Computed values

Q: What does HSE06 give for Mg at an interstitial site in diamond cubic Si [Fd-3m] (in the most stable geometry along its diffusion pathway) (remark: the same calculation in r2SCAN missed its lab check)?
A: The triply degenerate eigenvalue of the elastic dipole tensor (q = +2, EF = Ev, > 0 for dilatation of the crystal) is 8.4 eV.

Q: What does PBEsol give for a vacant Al site in β-NiAl (remark: not checked against measurements)?
A: The isotropic elastic dipole (positive for lattice expansion) is -6.2 eV.

Task: estimate the DD-r2SCAN result for substitutional C on the O site in MgO [Fm-3m] (lowest-energy configuration for each charge state) (remark: not checked against measurements).
Answer: triply degenerate eigenvalue of the elastic dipole tensor (q = -2, EF = Ev, > 0 for dilatation of the crystal) 17.5 eV

Q: What does PBEsol give for interstitial H in rock-salt ZrN [Fm-3m] (in the lowest form on its migration path) (remark: not checked against measurements)?
A: The isotropic elastic dipole (positive for lattice expansion) is 4.5 eV.

Task: estimate the r2SCAN result for substitutional Ge on the Zn site in sphalerite (ZnS) (lowest-energy configuration for each charge state) (remark: not checked against measurements).
Answer: triply degenerate eigenvalue of the elastic dipole tensor (q = +2, EF = Ev, > 0 for dilatation of the crystal) 5.3 eV

Task: estimate the DD-r2SCAN result for substitutional Zn on the Ga site in cubic GaP (lowest-energy configuration for each charge state) (remark: not checked against measurements).
Answer: triply degenerate eigenvalue of the elastic dipole tensor (q = -1, EF = Ev, > 0 for dilatation of the crystal) -0.4 eV

Q: What does RPBE give for Si on Al's site in Al [Fm-3m] (remark: the same calculation in PBEsol missed its lab check)?
A: The isotropic elastic dipole (positive for lattice expansion) is -1.1 eV.

Task: estimate the RPBE result for substitutional Ge in Rh [Fm-3m] (remark: the same calculation in PBEsol missed its lab check).
Answer: isotropic elastic dipole (positive for lattice expansion) 0.7 eV

Q: What does r2SCAN give for Mg on C's site in C [Fd-3m] (in its lowest form at each charge)?
A: The triply degenerate eigenvalue of the elastic dipole tensor (q = -2, EF = Ev, > 0 for dilatation of the crystal) is 32.0 eV.

Task: estimate the PBEsol result for S on Ag's site in Ag [Fm-3m] (remark: this method missed its lab check).
Answer: isotropic elastic dipole (positive for lattice expansion) 0.7 eV

Q: What does r2SCAN give for substitutional Ta on the Sc site in L12 Al3Sc [Pm-3m] (remark: not checked against measurements)?
A: The isotropic elastic dipole (positive for lattice expansion) is -4.5 eV.

Task: estimate the RPBE result for B at an interstitial site in fcc Cu (in the most stable geometry along its diffusion pathway) (remark: the same calculation in PBEsol missed its lab check).
Answer: isotropic elastic dipole (positive for lattice expansion) 8.0 eV

Q: What does r2SCAN give for Zn at an interstitial site in zinc-blende Si0.5Ge0.5 (ordered phase of the alloy, minimum-energy defect configuration at each q) (remark: not checked against measurements)?
A: The principal value of the isotropic elastic dipole tensor, P, for q = 0 (positive = expansive) is 6.9 eV.

Task: estimate the PBEsol result for substitutional Ta on the Ni site in fluorite-type NiSi2 (remark: not checked against measurements).
Answer: isotropic elastic dipole (positive for lattice expansion) 13.6 eV

Task: estimate the HSE06 result for substitutional Zn in diamond-cubic Ge [Fd-3m] (lowest-energy configuration for each charge state).
Answer: triply degenerate eigenvalue of the elastic dipole tensor (q = -2, EF = Ev, > 0 for dilatation of the crystal) 1.4 eV

Task: estimate the RPBE result for Cu on Pt's site in Pt [Fm-3m] (remark: the same calculation in PBEsol missed its lab check).
Answer: isotropic elastic dipole (positive for lattice expansion) -4.4 eV

Q: What does HSE06 give for an As-on-B antisite defect in cubic BAs [F-43m] (lowest-energy configuration for each charge state) (remark: not checked against measurements)?
A: The triply degenerate eigenvalue of the elastic dipole tensor (q = +2, EF = Ev, > 0 for dilatation of the crystal) is 15.5 eV.

Task: estimate the RPBE result for substitutional Sn in fcc Ir (remark: the same calculation in PBEsol missed its lab check).
Answer: isotropic elastic dipole (positive for lattice expansion) 11.0 eV

Q: What does PBEsol give for Cr on Al's site in B2 RuAl [Pm-3m] (remark: not checked against measurements)?
A: The isotropic elastic dipole (positive for lattice expansion) is -2.2 eV.

Task: estimate the PBEsol result for Zr on Fe's site in bcc Fe [Im-3m] (remark: the same calculation in RPBE missed its lab check).
Answer: isotropic elastic dipole (positive for lattice expansion) 13.7 eV

Task: estimate the RPBE result for substitutional P on the Ti site in rock-salt TiN [Fm-3m] (remark: not checked against measurements).
Answer: isotropic elastic dipole (positive for lattice expansion) -2.7 eV

Task: estimate the RPBE result for Li on Co's site in fluorite-type CoSi2 [Fm-3m] (remark: not checked against measurements).
Answer: isotropic elastic dipole (positive for lattice expansion) 4.3 eV

Task: estimate the RPBE result for substitutional Ru in bcc W (remark: the same calculation in PBEsol missed its lab check).
Answer: isotropic elastic dipole (positive for lattice expansion) -3.3 eV

Q: What does PBEsol give for Ag at an interstitial site in zinc-blende SiC (in the most stable geometry along its diffusion pathway) (remark: a rival form or path lies close; not checked against measurements)?
A: The triply degenerate eigenvalue of the elastic dipole tensor (q = +1, EF = Ev, > 0 for dilatation of the crystal) is 27.0 eV.